First-principles data

- low-density amorphous structure of InGaZnO4 at 4.75 grams per cubic centimetre, O atom (bonded to 1 In and 2 Zn; 2.92 Å from the defect) at an O vacancy (charge 0; the missing O was bonded to 2 Ga and 1 Zn; nearest metals Zn at 1.3 Å, Ga at 1.6 Å, Ga at 1.7 Å, Ga at 3.5 Å and In at 3.8 Å): DFT (r2SCAN) (remark: such values missed their lab check; a learned potential made the glass) ¹⁷O quadrupolar coupling constant C_Q 4.83 MHz, electric field gradient asymmetry parameter 0.12
- initially bare InP(110), after adsorbing 12.2 F per nm², removal of one surface atom as InF3(g), 1.47 nm² cell: RPBE//r2SCAN+rVV10 (remark: not checked against measurements; a rebuilt layer, which a real surface needn't reach; an upper bound) E_rem, lowest value among the sites found, any ligands sourced from the surface 2.90 eV
- cubic AlLa3 (Pm-3m), r2SCAN structure: DFT (r2SCAN) (remark: the lattice has imaginary phonons at 295 K in one or more functionals) v_F (Fermi-surface average) 4.00 ×10⁵ m/s
- gas-phase reaction Te(iPr)2 + NH3 → Te(iPr)(NH2) + C3H8: PBE0-D3(BJ) (remark: not checked against measurements) reaction enthalpy ΔH_r at T = 298 K 22.6 kJ mol⁻¹, ΔS_rxn at 298 K and 1 bar 27 J/(mol K)
- Al (Fm-3m), cleavage through a sheet of Cu on Al sites in the (111) plane, 3.63 Cu per nm² or 1 per 4 primitive cells of the plane, neutral cell, cut between atomic planes 2.30 Å apart: r2SCAN+rVV10 on r2SCAN geometries (remark: not checked against measurements) change in rigid work of separation per Cu atom relative to the pure crystal 0.18 eV, peak cohesive stress in unrelaxed cleavage, approximated by the stress at r2SCAN's peak-stress opening 14.9 GPa, estimated change in peak cohesive stress (σ_max − σ_max,pure)/σ_max,pure at the r2SCAN peak-traction opening 6.6 %
- bixbyite In2O3 (Ia-3), N on O's site next to a vacancy of O, charge +1, C1 symmetry, local vibrational mode: the only one: PBEsol at r2SCAN's lattice (remark: its lab check passed, but had no case like this) harm. freq. 657 cm^-1
- Zn(SiCl3)Cl⁻(g) → Zn(SiCl3)(g) + Cl⁻(g): ωB97M-V//ωB97X-D3(BJ) (remark: not checked against measurements) E_diss at 0 K 2.21 eV
- missing O atom near the interface of amorphous Al2O3 with amorphous InGaZnO4, 5.1 Å into the amorphous InGaZnO4 from interface 2, at a site bonded to 2 In + 2 Zn: hybrid DFT (HSE06) (remark: one site in one model; includes a wider rearrangement of the stack; not converged with the cell's size; a lower structure may be missing; this method missed its lab check) U_eff (q = +1) -1.32 eV
- splitting of chemisorbed SiCl3CH2CHCH2 into adsorbed SiCl2CH2CHCH2 and a chlorine adatom on Si-terminated CoSi2(111): harmonic transition-state theory on r2SCAN+rVV10//rev-vdW-DF2 (remark: the same calculation in rev-vdW-DF2 missed its lab check on barriers) log10 k_f(200 °C) in s⁻¹ 1.2, log10 k_f(300 °C) in s⁻¹ 3.2, log10 k_f(400 °C) in s⁻¹ 4.6, base-10 logarithm of the per-site reverse rate constant in s⁻¹ at 300 °C and unit coverages -7.5, log10 of the fraction of gas-phase collisions with the surface that lead to reaction at 300 °C -8.7
- the gas-phase dissociative ionization e⁻ + C4H2 → CHCCC + H⁺ + 2 e⁻, parent molecule: butadiyne: CCSD(T)//ωB97X-D3(BJ) E_th (thermochemical, 0 K) 19.30 eV
- monolayer Ga2S3 in the α-In2Se3 structure, at -1% biaxial strain, in a form with sixfold metals and the middle anion moved along a lattice vector, on the polar form's lattice: DFT (r2SCAN) (remark: not checked against measurements) energy relative to the polar phase 94.99 meV per 5-atom cell
- silanol-terminated α-quartz SiO2(0001) slab (geminal SiOH: 9.7 nm⁻²), C atom (in C3H10N, which has no bond to the surface; bonded to 2 H, N and C) of reacted HNEtMe (turned into C3H10N (with H from the slab, with no bond to the surface)), coverage 0.70 per nm²: r2SCAN on r2SCAN+rVV10 geometries (remark: other products may be lower) net Bader charge of the carbon atom in the ground state 0.34 e, Bader charge on core-ionised C, counting the hole's positive charge -0.74 e, change in adsorbate Bader electron population from the ground state to the core-hole state (overestimates electron transfer) 0.08
- Si(001)-2x1:Cl, reaction SiH4(g) + Cl* → H* + SiH3Cl(g) (exchange with a surface group; the two bonds swap partners) at a surface Ge atom next to Si, 2.36 nm² cell: RPBE//r2SCAN+rVV10 (remark: not checked against measurements; includes a rearrangement after desorption; other bonds change too) desorption energy of the gas-phase product -1.06 eV
- amorphous In-Ga-Zn oxide (In:Ga:Zn = 2:1:2), Zn atom (bonded to 4 O; 3.51 Å from the defect) at an O vacancy (charge 0; the missing O was bonded to 3 In; nearest metals In at 1.8 Å, In at 1.9 Å, In at 2.5 Å, In at 3.2 Å and Zn at 3.5 Å): DFT (r2SCAN) (remark: not checked against measurements; a learned potential made the glass; with the core hole its sign may differ) initial-state Zn 1s binding energy relative to the average for zinc in the defect-free film 0.10 eV, Zn 1s binding energy shift without final-state effects, relative to the same atom in the absence of the defect 0.01 eV
- gas-phase dissociative ionization e⁻ + SiMe2(NHtBu) → SiMe2 + NHtBu⁺ (rearranged) + 2 e⁻: r2SCAN-D4//ωB97X-D3(BJ) (remark: not checked against measurements) E_th (thermochemical, 0 K) 8.32 eV
- Ge(100) 2×1 with both atoms of every dimer bearing one Cl, etch step (*Ge)2GeCl2 → the surface without it + GeCl2(g) (GeCl2 leaving; once the site has reacted with 1 Cl2), 1.28 nm² cell: r2SCAN+rVV10 (remark: includes the strain of a crowded layer) ΔZPE‡ -0.04 eV, ZPE correction to ΔE_r to the separated products -0.07 eV